First-principles data

[TASK] Sc3BiO6 (R3, No. 146): orientationally averaged effective hole mass (harmonic average) = 4.879 mₑ
[TPSS] TiTaO4 (P-4m2), at 4.5 GPa: calculated E_gap = 0.00 eV
[rev-vdW-DF2] MoSeTe (P-6m2, No. 187): lattice constant a = 3.422 Å, unit-cell edge length c = 13.59 Å, theoretical density = 7.289 g/cm3, average distance from each atom to its closest neighbor = 2.642 Å, shortest center-to-vertex distance in the Mo coordination polyhedron = 2.565 Å, longest Mo bond length in the first coordination shell = 2.719 Å
[RPBE] ZrHfSiGe (Pm, No. 6): electronic density of states near the Fermi level (within about 0.2 eV) = 0.221 states/eV per atom
[HSE06@PBE] cubic perovskite CsHgF3 (Pm-3m): calculated smallest direct gap = 5.038 eV
[DFT (r2SCAN)] BaSr2Cl6 (P-6, No. 174), -3% biaxial strain in the (0001) plane: calculated smallest direct gap = 5.398 eV
[DFT (PBEsol)] Sc3TiN4 (Pm-3m, No. 221): formation energy = -2.03 eV atom⁻¹
[PET-OMat-S (machine-learned potential)] Mn3Co3Pt2 (P-4m2) (remark: without LO-TO splitting): highest-frequency Γ mode without LO–TO splitting = 244 1/cm